Calculated properties

- BLiO₆Si₂ (space group #1): r2SCAN, static, by perturbation theory powder's static d 0.37 pm/V, largest static d for like polarisations 0.53 pm/V